First-principles data

Stillinger-Weber (force field) run on Cd3SeTe2 (I-4m2) finished: atomic volume = 31.8 Å³/atom